First-principles data

- H2 adsorbed on a Ru(0001) slab already carrying 1.9 Me-amd per nm², 1.59 nm² cell, Me-amd: N,N'-dimethylacetamidinate: optB88-vdW//rev-vdW-DF2 (remark: the same calculation in rev-vdW-DF2 missed its lab check on clean surfaces) adsorption energy ΔE_ads (exothermic negative) -0.43 eV
- F atom adsorbed on the Rh(100) surface: r2SCAN+rVV10//rev-vdW-DF2 (remark: the same calculation in rev-vdW-DF2 missed its lab check) adsorption energy ΔE_ads (exothermic negative) -3.99 eV, energy of formation from HF(g) and H2(g) -0.32 eV
- tricarbonyl(1,3-cyclohexadiene)ruthenium adsorbed on Mo(110), with half a layer of O in threefold hollows (2×1), coverage 0.89 per nm², intact: r2SCAN+rVV10 (remark: not checked against measurements; a bond of the surface opens) adsorbate binding energy Eb (more negative = stronger binding) -2.30 eV